With HSE06 on r2SCAN geometries, we obtain for an O atom (bonded to 3 In; 3.07 Å from the defect) at an O vacancy holding one H (charge -1; as H on metal; the missing O was bonded to 4 In; nearest metals In at 2.0 Å, In at 2.2 Å, In at 2.3 Å, In at 2.4 Å and Zn at 3.3 Å) in amorphous ternary oxide containing indium and zinc in a mole ratio of 5 to 1 (remark: such values missed their lab check; a learned potential made the glass; it may ionize in a larger cell; metals trap two of the electrons, and in HSE06 such forms are almost never as stable as charge +1) a quadrupole coupling C_Q of ¹⁷O of 4.95 MHz. With r2SCAN, we obtain for an O atom (bonded to 1 In and 2 Zn; 2.97 Å from the defect) at an O vacancy (charge 0; the missing O was bonded to 2 In and 1 Ga; nearest metals In at 1.3 Å, In at 1.9 Å, Ga at 2.6 Å, Zn at 3.1 Å and In at 3.9 Å) in amorphous oxide with a metal composition of In:Ga:Zn = 4:1:1 (remark: such values missed their lab check; a learned potential made the glass) a quadrupole coupling C_Q of ¹⁷O of 4.83 MHz and a field-gradient asymmetry η of 0.40. Calculations on an O atom (bonded to 4 In; 3.92 Å from the defect) at an O vacancy holding one H (charge +1; as H on metal; the missing O was bonded to 4 In; nearest metals In at 2.0 Å, In at 2.3 Å, In at 2.4 Å, In at 2.8 Å and In at 4.0 Å) in amorphous In2O3 with r2SCAN (remark: such values missed their lab check; a learned potential made the glass) yield a quadrupole coupling C_Q of ¹⁷O of -4.22 MHz and a field-gradient asymmetry η of 0.70. Calculations on an O atom (bonded to 1 In and 2 Ga; 2.77 Å from the defect) at interstitial H (charge +1; as a hydroxyl; nearest metals Ga at 2.4 Å, In at 2.5 Å, Ga at 2.5 Å, Ga at 2.8 Å and Ga at 3.0 Å) in amorphous oxide with a metal composition of In:Ga:Zn = 2:3:1 with r2SCAN (remark: such values missed their lab check; a learned potential made the glass; includes a lasting rearrangement of the glass) yield a quadrupole coupling C_Q of ¹⁷O of 5.48 MHz and a field-gradient asymmetry η of 0.64. Calculations on an O atom (bonded to 3 In; 3.49 Å from the defect) at an O vacancy holding one H (charge +1; as H on metal; the missing O was bonded to 3 In and 1 Zn; nearest metals Zn at 1.8 Å, In at 2.2 Å, In at 2.3 Å, In at 2.8 Å and In at 2.9 Å) in amorphous ternary oxide containing indium and zinc in a mole ratio of 1 to 1 with LAK on r2SCAN geometries (remark: such values missed their lab check; a learned potential made the glass) yield a quadrupole coupling C_Q of ¹⁷O of 5.26 MHz. With HSE06 on r2SCAN geometries, we obtain for an O atom (bonded to 1 In, 1 Ga and 2 Zn; to 1 In, 1 Ga and 1 Zn without the defect; 2.25 Å from the defect) at an O vacancy holding one H (charge -1; as H on metal; the missing O was bonded to 2 In, 1 Ga and 1 Zn; nearest metals Zn at 2.0 Å, Ga at 2.1 Å, In at 2.3 Å, In at 2.5 Å and In at 3.2 Å) in amorphous oxide with a metal composition of In:Ga:Zn = 3:1:1 (remark: such values missed their lab check; a learned potential made the glass; it may ionize in a larger cell; metals trap two of the electrons, and in HSE06 such forms are almost never as stable as charge +1) a quadrupole coupling C_Q of ¹⁷O of 3.18 MHz. With r2SCAN, we obtain for an O atom (bonded to 3 In; 3.58 Å from the defect) at an O vacancy with one H 2.9 Å away (charge -1; as H on metal; the missing O was bonded to 2 In, 1 Ga and 1 Zn; the metals nearest to the vacant site are Ga at 1.6 Å, In at 1.9 Å, Zn at 2.3 Å, In at 2.3 Å and Zn at 3.0 Å) in amorphous oxide with a metal composition of In:Ga:Zn = 2:1:1 (remark: such values missed their lab check; a learned potential made the glass; it may ionize in a larger cell; metals trap two of the electrons, and in HSE06 such forms are almost never as stable as charge +1) a quadrupole coupling C_Q of ¹⁷O of 4.06 MHz and a field-gradient asymmetry η of 0.54. With r2SCAN, we obtain for an O atom (bonded to 3 In; to 4 In without the defect; 2.76 Å from the defect) at an O vacancy holding one H (charge +1; as H on metal; the missing O was bonded to 3 In; nearest metals In at 1.7 Å, In at 2.0 Å, In at 3.3 Å, Zn at 3.5 Å and In at 3.6 Å) in amorphous ternary oxide containing indium and zinc in a mole ratio of 2 to 1 (remark: such values missed their lab check; a learned potential made the glass; includes a lasting rearrangement of the glass) a quadrupole coupling C_Q of ¹⁷O of 4.68 MHz and a field-gradient asymmetry η of 0.29. Calculations on an O atom (bonded to 3 In and 1 Ga; 3.94 Å from the defect) at an O vacancy (charge +2; the missing O was bonded to 3 In and 1 Ga; nearest metals In at 2.0 Å, In at 2.1 Å, Ga at 2.3 Å, In at 2.5 Å and Ga at 3.3 Å) in amorphous In-Ga oxide (In:Ga = 1:1) with HSE06 on r2SCAN geometries (remark: such values missed their lab check; a learned potential made the glass) yield a quadrupole coupling C_Q of ¹⁷O of -2.71 MHz. With HSE06 on r2SCAN geometries, we obtain for an O atom (neighbours Ga at 1.88 Å (which has 3 O), Ga at 1.91 Å (5 O), In at 2.03 Å (6 O); 3.67 Å from the defect) at an O vacancy holding one H (charge -1; as H on metal; the missing O was bonded to 3 Ga; nearest metals Ga at 1.4 Å, Ga at 1.9 Å, Ga at 2.0 Å, Ga at 3.2 Å and Ga at 3.5 Å) in amorphous ternary oxide containing indium and gallium in a mole ratio of 1 to 5 (remark: such values missed their lab check; a learned potential made the glass; metals trap two of the electrons, and in HSE06 such forms are almost never as stable as charge +1) a quadrupole coupling C_Q of ¹⁷O of 5.11 MHz and a field-gradient asymmetry η of 0.77. With r2SCAN, we obtain for an O atom (bonded to 2 In, 1 Ga and 1 Zn at 1.89 to 2.32 Å) in amorphous In-Ga-Zn oxide (In:Ga:Zn = 1:2:1) (defect-free, quenched sample 7) (remark: such values missed their lab check; a learned potential made the glass) a quadrupole coupling C_Q of ¹⁷O of 2.84 MHz and a field-gradient asymmetry η of 0.59. Calculations on an O atom (bonded to 2 In and 1 Ga at 1.85 to 2.12 Å) in amorphous In-Ga oxide (In:Ga = 1:2) (defect-free, quenched sample 4) with r2SCAN (remark: such values missed their lab check; a learned potential made the glass) yield a quadrupole coupling C_Q of ¹⁷O of 5.21 MHz and a field-gradient asymmetry η of 0.26. Calculations on an O atom (bonded to 1 In and 3 Zn; 3.23 Å from the defect) at an O vacancy (charge 0; the missing O was bonded to 2 In and 1 Zn; nearest metals In at 2.0 Å, In at 2.1 Å, Zn at 2.6 Å, Zn at 2.8 Å and Zn at 3.4 Å) in amorphous In-Zn oxide (In:Zn = 1:3) with HSE06 on r2SCAN geometries (remark: such values missed their lab check; a learned potential made the glass; it may ionize in a larger cell) yield a quadrupole coupling C_Q of ¹⁷O of 1.98 MHz. Calculations on an O atom (bonded to 2 In and 1 Ga at 1.93 to 2.20 Å) in amorphous phase of InGaZnO4 (3 K/ps quench) (sample 6, generated by quenching, no defect introduced) with HSE06 on r2SCAN geometries (remark: such values missed their lab check; a learned potential made the glass) yield a quadrupole coupling C_Q of ¹⁷O of 4.05 MHz. With HSE06 on r2SCAN geometries, we obtain for an O atom (bonded to 2 In, 1 Ga and 1 Zn; 3.15 Å from the defect) at an O vacancy (charge 0; the missing O was bonded to 2 In and 2 Ga; nearest metals Ga at 1.7 Å, Ga at 1.8 Å, In at 2.0 Å, In at 2.4 Å and In at 3.5 Å) in amorphous In-Ga-Zn oxide (In:Ga:Zn = 3:2:1) (remark: such values missed their lab check; a learned potential made the glass; includes a lasting rearrangement of the glass) a quadrupole coupling C_Q of ¹⁷O of 2.79 MHz. Calculations on an O atom (bonded to 2 Ga and 2 Zn; 3.33 Å from the defect) at an O vacancy holding two H (charge +2; as one H on metal and a hydroxyl; the missing O was bonded to 2 Ga and 1 Zn; nearest metals Ga at 1.9 Å, Ga at 1.9 Å, Ga at 3.5 Å, Zn at 3.8 Å and Ga at 3.8 Å) in amorphous ternary oxide containing gallium and zinc in a mole ratio of 1 to 1 with r2SCAN (remark: such values missed their lab check; a learned potential made the glass; includes a lasting rearrangement of the glass) yield a quadrupole coupling C_Q of ¹⁷O of -3.95 MHz and a field-gradient asymmetry η of 0.66. With r2SCAN, we obtain for an O atom (bonded to 2 Ga and 1 Zn at 1.84 to 2.00 Å) in amorphous Ga-Zn oxide (Ga:Zn = 1:2) (defect-free, quenched sample 3) (remark: such values missed their lab check; a learned potential made the glass) a quadrupole coupling C_Q of ¹⁷O of 5.61 MHz and a field-gradient asymmetry η of 0.46. With HSE06 on r2SCAN geometries, we obtain for an O atom (bonded to 1 Ga and 2 Zn; 3.26 Å from the defect) at an O vacancy (charge 0; the missing O was bonded to 2 In and 1 Zn; nearest metals In at 1.8 Å, Zn at 2.0 Å, In at 2.1 Å, In at 3.5 Å and Ga at 3.5 Å) in amorphous In-Ga-Zn oxide (In:Ga:Zn = 4:2:3) (remark: such values missed their lab check; a learned potential made the glass) a quadrupole coupling C_Q of ¹⁷O of 4.45 MHz. Calculations on an O atom (bonded to 4 In at 2.15 to 2.39 Å) in amorphous oxide with a metal composition of In:Ga:Zn = 5:1:3 (sample 5, generated by quenching, no defect introduced) with r2SCAN (remark: such values missed their lab check; a learned potential made the glass) yield a quadrupole coupling C_Q of ¹⁷O of 2.79 MHz and a field-gradient asymmetry η of 0.79. Calculations on an O atom (bonded to 2 Ga and 1 Zn; 3.93 Å from the defect) at interstitial H (charge +1; as a hydroxyl; nearest metals Ga at 2.2 Å, Ga at 2.4 Å, Ga at 2.6 Å, Ga at 3.1 Å and Zn at 3.3 Å) in amorphous ternary oxide containing gallium and zinc in a mole ratio of 2 to 1 with LAK on r2SCAN geometries (remark: such values missed their lab check; a learned potential made the glass) yield a quadrupole coupling C_Q of ¹⁷O of 5.00 MHz. With HSE06 on r2SCAN geometries, we obtain for an O atom (bonded to 1 In, 1 Ga and 1 Zn; to 2 In and 1 Ga without the defect; 3.60 Å from the defect) at an O vacancy (charge 0; the missing O was bonded to 2 In, 1 Ga and 1 Zn; nearest metals In at 1.8 Å, Zn at 1.9 Å, In at 2.3 Å, Zn at 3.2 Å and Ga at 3.2 Å) in amorphous In-Ga-Zn oxide (In:Ga:Zn = 1:3:2) (remark: such values missed their lab check; a learned potential made the glass; includes a lasting rearrangement of the glass) a quadrupole coupling C_Q of ¹⁷O of 3.95 MHz. Calculations on an O atom (bonded to 1 In and 2 Ga; 2.95 Å from the defect) at interstitial H (charge +1; as a hydroxyl; nearest metals Ga at 2.2 Å, Ga at 2.5 Å, In at 2.7 Å, In at 2.8 Å and Ga at 2.8 Å) in amorphous In-Ga oxide (In:Ga = 2:1) with LAK on r2SCAN geometries (remark: such values missed their lab check; a learned potential made the glass) yield a quadrupole coupling C_Q of ¹⁷O of 5.90 MHz. With HSE06 on r2SCAN geometries, we obtain for an O atom (bonded to 1 In and 3 Ga; 3.68 Å from the defect) at interstitial H (charge +1; as a hydroxyl; nearest metals Ga at 2.4 Å, In at 2.8 Å, Ga at 2.8 Å, Ga at 3.0 Å and In at 3.1 Å) in amorphous oxide with a metal composition of In:Ga:Zn = 1:4:1 (remark: such values missed their lab check; a learned potential made the glass) a quadrupole coupling C_Q of ¹⁷O of 3.20 MHz. Calculations on an O atom (bonded to 2 In and 2 Ga at 1.87 to 2.35 Å) in amorphous In-Ga oxide (In:Ga = 3:1) (defect-free, quenched sample 6) with HSE06 on r2SCAN geometries (remark: such values missed their lab check; a learned potential made the glass) yield a quadrupole coupling C_Q of ¹⁷O of 3.34 MHz. Calculations on an O atom (bonded to 2 In and 2 Zn; 3.95 Å from the defect) at an O vacancy (charge +2; the missing O was bonded to 1 In and 3 Zn; nearest metals Zn at 1.6 Å, Zn at 2.2 Å, Zn at 2.2 Å, In at 3.2 Å and In at 3.3 Å) in amorphous ternary oxide containing indium and zinc in a mole ratio of 1 to 2 with LAK on r2SCAN geometries (remark: such values missed their lab check; a learned potential made the glass; includes a lasting rearrangement of the glass) yield a quadrupole coupling C_Q of ¹⁷O of -1.56 MHz. With HSE06 on r2SCAN geometries, we obtain for an O atom (bonded to 1 In and 2 Zn; 3.34 Å from the defect) at an O vacancy holding one H (charge -1; as H on metal; the missing O was bonded to 1 In and 2 Zn; nearest metals Zn at 1.6 Å, Zn at 1.8 Å, In at 1.8 Å, Zn at 2.8 Å and In at 2.9 Å) in amorphous oxide with a metal composition of In:Ga:Zn = 1:1:4 (remark: such values missed their lab check; a learned potential made the glass; metals trap two of the electrons, and in HSE06 such forms are almost never as stable as charge +1; the sign means little, as η is near 1) a quadrupole coupling C_Q of ¹⁷O of 3.50 MHz. With r2SCAN, we obtain for an O atom (bonded to 4 Zn; 3.34 Å from the defect) at an O vacancy holding two H (charge 0; as two H on metals; the missing O was bonded to 1 Ga and 3 Zn; nearest metals Zn at 1.6 Å, Ga at 2.0 Å, Zn at 2.2 Å, Zn at 2.3 Å and Ga at 3.3 Å) in amorphous ternary oxide containing gallium and zinc in a mole ratio of 1 to 5 (remark: such values missed their lab check; a learned potential made the glass) a quadrupole coupling C_Q of ¹⁷O of 2.09 MHz and a field-gradient asymmetry η of 0.67. With HSE06 on r2SCAN geometries, we obtain for an O atom (bonded to 2 Ga and 1 Zn at 1.82 to 2.04 Å) in amorphous Ga-Zn oxide (Ga:Zn = 5:1) (defect-free, quenched sample 7) (remark: such values missed their lab check; a learned potential made the glass) a quadrupole coupling C_Q of ¹⁷O of 6.16 MHz. Calculations on an O atom (bonded to 2 In and 2 Zn; 3.29 Å from the defect) at an O vacancy (charge 0; the missing O was bonded to 4 Zn; nearest metals Zn at 1.6 Å, Zn at 1.7 Å, Zn at 1.8 Å, Zn at 2.0 Å and Zn at 3.4 Å) in amorphous ternary oxide containing indium and zinc in a mole ratio of 1 to 5 with r2SCAN (remark: such values missed their lab check; a learned potential made the glass) yield a quadrupole coupling C_Q of ¹⁷O of 2.89 MHz and a field-gradient asymmetry η of 0.26. Calculations on an O atom (bonded to 1 In and 3 Zn at 1.92 to 2.13 Å) in amorphous oxide with a metal composition of In:Ga:Zn = 2:1:2 (sample 5, generated by quenching, no defect introduced) with HSE06 on r2SCAN geometries (remark: such values missed their lab check; a learned potential made the glass) yield a quadrupole coupling C_Q of ¹⁷O of -2.06 MHz. Calculations on an O atom (bonded to 4 In; 2.76 Å from the defect) at an O vacancy with one H 2.4 Å away (charge -1; as H on metal; the missing O was bonded to 1 In and 2 Zn; the metals nearest to the vacant site are Zn at 1.5 Å, Zn at 1.6 Å, In at 2.4 Å, Zn at 2.8 Å and Zn at 2.9 Å) in amorphous In-Ga-Zn oxide (In:Ga:Zn = 5:1:6) with r2SCAN (remark: such values missed their lab check; a learned potential made the glass; it may ionize in a larger cell; metals trap two of the electrons, and in HSE06 such forms are almost never as stable as charge +1) yield a quadrupole coupling C_Q of ¹⁷O of -1.72 MHz and a field-gradient asymmetry η of 0.38. With HSE06 on r2SCAN geometries, we obtain for an O atom (bonded to 3 Ga; 3.36 Å from the defect) at interstitial H (charge +1; as a hydroxyl; nearest metals Ga at 2.5 Å, Ga at 2.5 Å, Ga at 2.8 Å, Ga at 2.9 Å and Ga at 3.2 Å) in amorphous Ga2O3 (remark: such values missed their lab check; a learned potential made the glass; includes a lasting rearrangement of the glass) a quadrupole coupling C_Q of ¹⁷O of 6.72 MHz.